DFT results

compound & case & theory & remark & nuclear quadrupole coupling constant C_Q of ⁶⁷Zn [MHz] \\
\hline
gallium zinc oxide (amorphous, 1 Ga per 1 Zn) & Zn atom (bonded to 4 O; 3.36 Å from the defect) at interstitial H (charge +1; as a hydroxyl; nearest metals Ga at 2.4 Å, Zn at 2.6 Å, Ga at 3.2 Å, Zn at 3.4 Å and Zn at 3.6 Å) & HSE06 on r2SCAN geometries & such values missed their lab check; a learned potential made the glass; includes a lasting rearrangement of the glass & 20.9 \\